Computed values

CdCeNi4 (F-43m) by r2SCAN meta-GGA -> formation enthalpy -0.31 eV atom⁻¹
AlCu6Zn (Fm-3m) by r2SCAN meta-GGA -> formation enthalpy -0.14 eV atom⁻¹
CdI2-type hafnium(IV) telluride by r2SCAN+D4 -> formation enthalpy -0.99 eV atom⁻¹
LiSnY (F-43m) by DFT (PBE) -> formation enthalpy -0.48 eV atom⁻¹
IInO6Zn (P-31c) by r2SCAN+rVV10 -> formation enthalpy -1.11 eV atom⁻¹
YTeS (Cmce) by r2SCAN meta-GGA -> formation enthalpy -1.74 eV atom⁻¹
TlAlF4 (thallium tetrafluoroaluminate) (P4/mmm) by r2SCAN meta-GGA -> formation enthalpy -3.26 eV atom⁻¹
LaRhGe (Pmmn) by r2SCAN+rVV10 -> formation enthalpy -0.97 eV atom⁻¹
BaBi2O6 (P-31m) by r2SCAN+rVV10 -> formation enthalpy -1.55 eV atom⁻¹
Al2Ge2Ra (P-3m1) by r2SCAN meta-GGA -> formation enthalpy -0.40 eV atom⁻¹
AlSbO4 (aluminium antimonate) (Pnc2) by r2SCAN+rVV10 -> formation enthalpy -2.35 eV atom⁻¹
CaNb3O3 (Pm-3m) by r2SCAN meta-GGA -> formation enthalpy -1.81 eV atom⁻¹
As3KNaRu3 (P4mm) by r2SCAN+rVV10 -> formation enthalpy -0.44 eV atom⁻¹
Al3NaO9Ti2 (R-3) by r2SCAN meta-GGA -> formation enthalpy -3.13 eV atom⁻¹
InNi2Pr2 (P4/mbm) by r2SCAN meta-GGA -> formation enthalpy -0.41 eV atom⁻¹
B2CeRh3 (P6/mmm) by DFT (PBE) -> formation enthalpy -0.69 eV atom⁻¹